Simulation summary

compound & symmetry & case & theory & remark & result \\
\hline
Pb3P2O8 & C2 & - & PET-OMat-S (machine-learned potential) & without LO-TO splitting & highest phonon wavenumber at q = 0 (without LO–TO splitting) 973 cm^-1 \\
FePtNi2 & P3m1 & - & PBE & - & a-axis lattice constant 2.644 angstrom; c-axis length 8.356 angstrom; theoretical density 12.09 g/cm3; mean nearest-neighbour (NN) spacing 2.529 angstrom \\
Ti3V2C2N3 & R3m & - & PW91 & doubtful: it includes the strain energy of another functional's geometry & enthalpy of formation -1.38 eV/atom \\
Ta2TiVC4 & P2/m & +2% biaxial strain in the (001) plane & MACE-MPA-0 (machine-learned potential) & - & volume 10.7 Å^3/atom \\
Ta2V3Si & P63/mmc & +4.5% biaxial strain in the (0001) plane, other dimensions held & PBE & - & density of electronic states g(E) within roughly 0.4 eV on either side of the Fermi level 1.151 states/eV per atom; strain energy 67.40 meV per atom; mean biaxial stress (tension positive) 14.53 GPa \\
IrCo2Al & P4/mmm & - & PBEsol & - & elastic tensor component C12 85.73 GPa; elastic tensor component C13 207.8 GPa; elastic tensor component C33 269.3 GPa; elastic tensor component C44 174.1 GPa; intraband plasma frequency ω_p (isotropic average) 5.220 eV; bare in-plane plasma frequency ω_p,ab 5.738 eV \\
TaNbN2 & P3m1 & at 10 GPa & r2SCAN & - & volume 12.6 Å^3/atom \\
WSSe & - & freestanding sheet & PBEsol & - & calculated E_g (direct) 1.709 eV \\
ScInN2 & C2/m & -1.6% biaxial strain in the (001) plane & PBEsol & - & conduction-band effective mass 0.37 m_0 \\
MgCoO2 & Pmmm & - & SevenNet-l3i5 (machine-learned potential) & - & maximum phonon frequency at Γ (simulation cell) 469.6 cm^-1 \\
cryolite-type Na3ScF6 & - & +2% biaxial strain in the (001) plane & PET-OMat-S (machine-learned potential) & - & strain energy 2.728 meV per atom; mean biaxial stress (tension positive) 1.540 GPa \\
trigonal Te & P3121 & +2% biaxial strain in the (0001) plane & PBEsol & - & strain energy 2.499 meV per atom; mean biaxial stress (tension positive) 0.742 GPa \\